Simulation summary

Within HSE06, 2H-WTe$_2$ (biaxially strained by +2.4% in the (0001) plane, cell otherwise fixed) is found to have a computed smallest direct gap of 1.091 eV.

Cs$_2$K$_2$BeBi$_2$ (No. 160) was studied in PET-OMat-S (machine-learned potential), where its shear modulus (Hill average) equals 5.54 GPa, its Young's modulus (Hill average) equals 13.69 GPa, its highest zone-centre vibration of the computed cell equals 622.8 cm⁻¹, its energy of mixing from Cs4BeBi2 and K4BeBi2 in the R-3m structure equals 14.5 meV/atom, its Poisson's ratio (Hill average) equals 0.235 and its longitudinal speed of sound in a polycrystal equals 2.083 km/s.

Within MACE-MPA-0 (machine-learned potential), Ga$_3$BNAs$_3$ (No. 8) is found to have a shear modulus (Hill average) of 24.01 GPa, a Young's modulus (Hill average) of 63.30 GPa, a Poisson's ratio (Hill average) of 0.318, a longitudinal speed of sound in a polycrystal of 4.185 km/s, a transverse speed of sound in a polycrystal of 2.162 km/s and an elastic Debye temperature of 272.3 K.

Within r²SCAN, Ge$_2$AsP (No. 109) is found to have a density of states within about 0.4 eV of the Fermi level of 0.220 states/eV per atom, a highest zone-centre vibration of the computed cell of 322.8 cm⁻¹ and an energy of mixing from GeP and GeAs in the I4mm structure of 14.31 meV/atom.

Within r²SCAN, TiRhNiCu (No. 47) (in the unit cell of HfRhNiCu) (remark: without LO-TO splitting) is found to have a highest zone-center phonon of 219 cm-1.

CsK$_2$Ac$_3$Te$_6$ (No. 12) was studied in PET-MAD-S 1.6 (machine-learned potential), where its volume equals 42.5 Å³/atom.

Within optB88-vdW, Heusler ZrPd$_2$In is found to have a lowest optical phonon at the zone centre (negative if imaginary) of 92.65 cm⁻¹.

CuAlSTe (No. 24) was studied in optPBE-vdW, where its formation energy equals -0.61 eV/atom.

NaHF (No. 12) was studied in PBEsol, where its computed band gap equals 6.19 eV.

Within PBEsol, BaCaNi (No. 11) is found to have a volume of 33.0 Å³/atom.

Nb5Fe (P4/mmm) was studied in r²SCAN, where its density of states within about 0.2 eV of the Fermi level equals 1.014 states/eV per atom, its spin polarisation near the Fermi level equals 9.57 % and its largest spin moment on one atom equals 2.100 μB.

Zr$_8$AgAuIn$_2$ (No. 12) (biaxially strained by +3% in the (001) plane, cell otherwise fixed) was studied in HSE06, where its density of states within about 0.4 eV of the Fermi level equals 0.757 states/eV per atom and its mean in-plane stress, positive in tension equals 5.487 GPa.

Within HSE06, Ni2In-type SrF$_2$ is found to have a computed band gap of 8.29 eV.

rock-salt MgSe (Fm-3m) (+4.5% biaxial strain in the (110) plane) was studied in M06-HF, where its computed smallest direct gap equals 7.293 eV. When unstrained MgSe (zinc blende, F-43m) is measured, the band gap is 4.05 eV (300 K).

Within GW (G0W0 from r2SCAN), ZnSiO3 (Ibam) is found to have a computed smallest direct gap of 6.564 eV.

Within r²SCAN, Be2TeSe (Cmmm) is found to have a mean electronic relative permittivity of 5.999 and a long-wavelength refractive index (mean over directions) of 2.449.

Ni$_3$Sn$_4$ (No. 12) (under 10 GPa) was studied in PET-OMat-S (machine-learned potential) (remark: without LO-TO splitting), where its highest zone-center phonon equals 283 cm-1.

Within MACE-MPA-0 (machine-learned potential), InGa$_5$NPAs$_4$ (No. 25) (remark: without LO-TO splitting) is found to have a highest zone-center phonon of 479 cm-1.

TaV$_2$C (No. 194) was studied in optB88-vdW (remark: doubtful: it includes the strain energy of another functional's geometry), where its formation energy equals -0.30 eV/atom.

MgZnGe$_2$As$_4$ (No. 82) was studied in r2SCAN-L, where its volume equals 23.8 Å³/atom.

Ca$_2$Sn$_4$SeS$_5$ (No. 65) was studied in PET-OMat-S (machine-learned potential) (remark: doubtful: the cell and its end members may not have kept one structure), where its energy of mixing from CaSn2S3 and CaSn2Se3 in the I4/mmm structure equals 11.89 meV/atom.

Cs₂ThBr₃Cl₂I (Fmm2, orthorhombic) was studied in HISS, where its computed band gap equals 5.08 eV.

Within LDA, Cs3TeO3F3 (R3) is found to have a computed band gap of 2.76 eV.

Mg$_2$ZnO$_3$ (No. 139) (under 4 GPa) was studied in r²SCAN, where its volume equals 9.2 Å³/atom.